Calculated properties

Calculations on the (110) surface plane of orthorhombic RuZr3O (Cmcm, no. 63) (film thickness 9.4 Å) with HSE12 (remark: doubtful: it includes the strain energy of another functional's geometry) yield a surface energy of 2.09 J/m^2. With HISS, we obtain for the (11-20) surface plane of rhombohedral CuNiSr2 (R3m, no. 160) (film thickness 8.3 Å) (remark: doubtful: it includes the strain energy of another functional's geometry) a surface energy of 0.64 J/m^2. Calculations on the (10-10) surface plane of hexagonal Ga3Pt2Sc3 (P-62m, no. 189) (film thickness 6.1 Å) with HSE12 (remark: doubtful: it includes the strain energy of another functional's geometry) yield a surface energy of 1.71 J/m^2. Calculations on the (10-11) surface plane of rhombohedral Mo2V3Nb2 (R-3m, no. 166) (film thickness 7.5 Å) with SevenNet-0 (machine-learned potential) yield a surface energy of 3.05 J/m^2. With DFT-r2SCAN, we obtain for the (100) surface plane of tetragonal Ni4Pd3Pt (I4/mmm, no. 139) (film thickness 7.5 Å) a surface energy of 1.96 J/m^2. With DFT (LDA), we obtain for the (010) surface plane of orthorhombic CoNbB2 (Pnma, no. 62) (film thickness 7.9 Å) (remark: doubtful: it includes the strain energy of another functional's geometry) a surface energy of 3.89 J/m^2. Calculations on the (11-20) surface plane of rhombohedral Hg2Cd2STe3 (R3m, no. 160) (film thickness 4.5 Å) with PBEsol+D3(BJ) (remark: doubtful: it includes the strain energy of another functional's geometry) yield a surface energy of 0.44 J/m^2. With r2SCAN+SOC, we obtain for the (100) surface plane of orthorhombic PbKF2Br (Cmcm, no. 63) (film thickness 5.9 Å) (remark: doubtful: it includes the strain energy of another functional's geometry) a surface energy of 0.33 J/m^2. With MACE-MPA-0 (machine-learned potential), we obtain for the (010) surface of AuCoS2 (P2/c) (16.6 Å film) a surface energy of 0.52 J/m^2. Calculations on the (11-20) surface plane of rhombohedral Li4NaNBr2 (R-3m, no. 166) (film thickness 7.6 Å) with DFT-PBEsol yield a surface energy of 0.32 J/m^2. Calculations on the (10-10) surface plane of trigonal FeMn (P-3m1, no. 164) (film thickness 4.2 Å) with PBEsol+SOC (remark: doubtful) yield a surface energy of 3.21 J/m^2. Calculations on the (10-10) surface plane of rhombohedral AlCu2Ba (R-3m, no. 166) (film thickness 12.3 Å) with DFT-HSE06 (remark: doubtful: it includes the strain energy of another functional's geometry) yield a surface energy of 0.99 J/m^2. Calculations on the (100) surface plane of tetragonal Rh3RuHf4 (I4/mmm, no. 139) (film thickness 11.3 Å) with DFT-HSE06 (remark: doubtful: it includes the strain energy of another functional's geometry) yield a surface energy of 1.65 J/m^2. Calculations on the (10-10) surface plane of trigonal Sn6In2CuAu3 (P-3m1, no. 164) (film thickness 7.6 Å) with DFT-r2SCAN yield a surface energy of 0.51 J/m^2. With DFT-HSE06, we obtain for the (010) surface of Ti5Ge (Cmmm) (19.1 Å film) (remark: doubtful: it includes the strain energy of another functional's geometry) a surface energy of 2.24 J/m^2. With DFT-PBEsol, we obtain for the (0001) surface plane of rhombohedral NiFe3 (R-3m, no. 166) (film thickness 6.5 Å) a surface energy of 2.94 J/m^2. Calculations on the (10-10) surface plane of hexagonal Ir2B3 (P63/mmc, no. 194) (film thickness 5.4 Å) with vdW-DF2 (remark: doubtful: it includes the strain energy of another functional's geometry) yield a surface energy of 1.23 J/m^2. Calculations on the (100) surface plane of tetragonal CuMgCa (P4/nmm, no. 129) (film thickness 12.7 Å) with DFT-HSE06 (remark: doubtful: it includes the strain energy of another functional's geometry) yield a surface energy of 0.74 J/m^2. With DFT-PBEsol, we obtain for the (010) surface of In5AsSb4 (Cm) (9.1 Å film) a surface energy of 0.43 J/m^2. With DFT-HSE06, we obtain for the (001) surface plane of orthorhombic In2NiCa (Cmcm, no. 63) (film thickness 11.3 Å) (remark: doubtful: it includes the strain energy of another functional's geometry) a surface energy of 1.18 J/m^2. With r2SCAN+SOC, we obtain for the (0001) surface plane of rhombohedral Ag2Au2Mg3 (R-3m, no. 166) (film thickness 20.1 Å) (remark: doubtful: it includes the strain energy of another functional's geometry) a surface energy of 0.97 J/m^2. Calculations on the (110) surface plane of tetragonal Pd3NbZr4 (P4/mmm, no. 123) (film thickness 9.6 Å) with PET-MAD-S 1.6 (machine-learned potential) yield a surface energy of 1.65 J/m^2. Calculations on the (110) surface plane of cubic K2GeF6 (film thickness 8.7 Å) with r2SCAN+D3(BJ) yield a surface energy of 0.29 J/m^2. With r2SCAN+rVV10, we obtain for the (11-20) surface plane of trigonal MnLaSbO6 (P312, no. 149) (film thickness 10.2 Å) (remark: doubtful: it includes the strain energy of another functional's geometry) a surface energy of 1.59 J/m^2. Calculations on the (100) surface plane of orthorhombic Pt5Ti (Cmmm, no. 65) (film thickness 5.8 Å) with HISS (remark: doubtful: it includes the strain energy of another functional's geometry) yield a surface energy of 2.41 J/m^2. With DFT-r2SCAN, we obtain for the (100) surface of MgBeSn2As4 (I-4) (5.8 Å film) a surface energy of 0.79 J/m^2. With DFT-PBEsol, we obtain for the (100) surface plane of tetragonal Ti2ZrScP2 (I4mm, no. 107) (film thickness 3.7 Å) a surface energy of 2.10 J/m^2. Calculations on the (11-20) surface of Mo2Ru3Ni (P-6m2) (6.8 Å film) with MACE-MPA-0 (machine-learned potential) yield a surface energy of 2.67 J/m^2. Calculations on the (010) surface plane of monoclinic AuLaS2 (C2/m, no. 12) (film thickness 9.2 Å) with MACE-MPA-0 (machine-learned potential) yield a surface energy of 0.46 J/m^2. Calculations on the (11-20) surface plane of rhombohedral Sn2AgSb (R-3m, no. 166) (film thickness 8.4 Å) with DFT-PBEsol yield a surface energy of 0.51 J/m^2. With DFT-PBEsol, we obtain for the (110) surface plane of monoclinic MgSr8Ba2 (C2/m, no. 12) (film thickness 18.2 Å) a surface energy of 0.45 J/m^2. Calculations on the (100) surface plane of tetragonal GaNi2Ti2 (P4/mbm, no. 127) (film thickness 10.0 Å) with MACE-MPA-0 (machine-learned potential) yield a surface energy of 1.97 J/m^2.